HSE predicts that Pd3S (Cmcm) (r2SCAN structure, axes b < c < a) has a product of bulk resistivity and electron mean free path for current along a, with constant mean free path of 18.8 ×10⁻¹⁶ Ω m², a resistivity–mean free path product for transport along b, constant-λ approximation of 43.9 ×10⁻¹⁶ Ω m², a product of bulk resistivity and electron mean free path for current along c, with constant mean free path of 39.2 ×10⁻¹⁶ Ω m² and a resistivity times electron mean free path (same λ for all states, from the directional mean of the conductivity) of 29.6 ×10⁻¹⁶ Ω m².

TASK predicts that C14 Laves phase Mg2Cu3Si (remark: not checked against measurements) has a product of bulk resistivity and electron mean free path for current along a, with constant mean free path of 21.2 ×10⁻¹⁶ Ω m², a product of bulk resistivity and electron mean free path for current along c, with constant mean free path of 9.32 ×10⁻¹⁶ Ω m² and a ρλ averaged over directions at constant λ of 14.9 ×10⁻¹⁶ Ω m².

GGA-PBEsol predicts that YAuPb (F-43m) (r2SCAN structure) (remark: its Fermi surface is small, so slight doping could change this greatly; it has a gap, or nearly one, in some functional, so may be no metal) has a ρλ at constant λ of 359 ×10⁻¹⁶ Ω m².

r²SCAN gives NiSi2P3 (Imm2) (r2SCAN structure, axes a < c < b) a product of bulk resistivity and electron mean free path for current along a, with constant mean free path of 18.2 ×10⁻¹⁶ Ω m², a resistivity–mean free path product for transport along b, constant-λ approximation of 66.3 ×10⁻¹⁶ Ω m², a product of bulk resistivity and electron mean free path for current along c, with constant mean free path of 64.3 ×10⁻¹⁶ Ω m² and a resistivity times electron mean free path (same λ for all states, from the directional mean of the conductivity) of 35.0 ×10⁻¹⁶ Ω m².

r²SCAN+SOC predicts that Pt3In7 (Im-3m) (r2SCAN structure) has a ρλ at constant λ of 21.9 ×10⁻¹⁶ Ω m².

r²SCAN predicts that distorted 1T-NbTe2 (r2SCAN structure, axes b < c < a) (remark: without dispersion, so weakly bound layers or chains may lie too far apart) has a resistivity times electron mean free path (same λ for all states, from the directional mean of the conductivity) of 42.7 ×10⁻¹⁶ Ω m².

r²SCAN+SOC predicts that Pd5HgAs (P4/mmm) (r2SCAN structure) has a product of bulk resistivity and electron mean free path for current along a, with constant mean free path of 14.6 ×10⁻¹⁶ Ω m², a product of bulk resistivity and electron mean free path for current along c, with constant mean free path of 12.5 ×10⁻¹⁶ Ω m² and a resistivity times electron mean free path (same λ for all states, from the directional mean of the conductivity) of 13.8 ×10⁻¹⁶ Ω m².

LAK predicts that pyrite-type RhTe2 (r2SCAN structure) has a ρλ at constant λ of 15.1 ×10⁻¹⁶ Ω m².

r²SCAN+SOC predicts that ScPtGe (Pnma) (r2SCAN structure, axes b < a < c) has a product of bulk resistivity and electron mean free path for current along a, with constant mean free path of 24.3 ×10⁻¹⁶ Ω m², a resistivity–mean free path product for transport along b, constant-λ approximation of 11.5 ×10⁻¹⁶ Ω m², a product of bulk resistivity and electron mean free path for current along c, with constant mean free path of 34.7 ×10⁻¹⁶ Ω m² and a resistivity times electron mean free path (same λ for all states, from the directional mean of the conductivity) of 19.1 ×10⁻¹⁶ Ω m².

GGA-PBEsol predicts that ScNiSi3 (Cmmm) (r2SCAN structure, axes c < a < b) has a product of bulk resistivity and electron mean free path for current along a, with constant mean free path of 14.5 ×10⁻¹⁶ Ω m², a resistivity–mean free path product for transport along b, constant-λ approximation of 44.2 ×10⁻¹⁶ Ω m², a product of bulk resistivity and electron mean free path for current along c, with constant mean free path of 15.2 ×10⁻¹⁶ Ω m² and a resistivity times electron mean free path (same λ for all states, from the directional mean of the conductivity) of 19.0 ×10⁻¹⁶ Ω m².

GGA-PBEsol gives LiPdH (P4/mmm) (r2SCAN structure) a product of bulk resistivity and electron mean free path for current along a, with constant mean free path of 14.7 ×10⁻¹⁶ Ω m², a product of bulk resistivity and electron mean free path for current along c, with constant mean free path of 14.5 ×10⁻¹⁶ Ω m² and a resistivity times electron mean free path (same λ for all states, from the directional mean of the conductivity) of 14.6 ×10⁻¹⁶ Ω m².

r²SCAN+SOC gives Zr2Ag (I4/mmm) (r2SCAN structure) a product of bulk resistivity and electron mean free path for current along a, with constant mean free path of 17.9 ×10⁻¹⁶ Ω m², a product of bulk resistivity and electron mean free path for current along c, with constant mean free path of 15.6 ×10⁻¹⁶ Ω m² and a resistivity times electron mean free path (same λ for all states, from the directional mean of the conductivity) of 17.1 ×10⁻¹⁶ Ω m².